GaN, Sc–P defect pair (ScGa–PN), net spin 1 μB at charge +1 and 0 μB at charge 0 by r²SCAN (remark: the pair isn't bound at some charges; one charge would lose its carrier to a band) -> ΔQ (+1/0) 0.87 amu^½ Å, maximum atomic displacement between charge states +1 and 0 0.06 Å